With r²SCAN, we obtain for the (100) surface plane of tetragonal YTi2Ir2 (I4/mmm, no. 139) (slab thickness = 6.3 Å) an E_surf of 1.91 J m-2.